DFT results

Compound; System; Method; Remark; Result
H2O on the dmpd-covered Ru(0001) surface (1.3 dmpd nm⁻²); 1.59 nm² cell, dmpd: 2,4-dimethylpentadienyl; r2SCAN+rVV10//rev-vdW-DF2; the same calculation in rev-vdW-DF2 missed its lab check on clean surfaces; adsorbate binding energy (negative = attractive) -0.65 eV
SiMe2Cl2 adsorbed on Si(111), with one H on each top Si atom; coverage 0.87 per nm², intact; HSE06-D3//r2SCAN+rVV10; not checked against measurements; electronic adsorption energy ΔE_ads, exothermic negative -0.40 eV
CH3 adsorbed on Si-terminated NiSi2(111) precovered with 9.5 Cl per nm²; 1.15 nm² cell; optB88-vdW//rev-vdW-DF2; "the same calculation in rev-vdW-DF2 missed its lab check on clean surfaces; the surface itself rearranges; the layer rearranges into a higher form than its reference, and a lower one may exist"; "adsorbate binding energy (negative = attractive) -1.79 eV; E_ads − E_ads(clean surface), positive if weaker 0.90 eV"
MoF5/Si-terminated Mo3Si(110) with an Mo precoverage of 17.7 nm⁻²; 1.35 nm² cell; rev-vdW-DF2; "this method missed its lab check on clean surfaces; an adsorbed state may be short-lived; it may split as it lands"; adsorbate binding energy (negative = attractive) -5.76 eV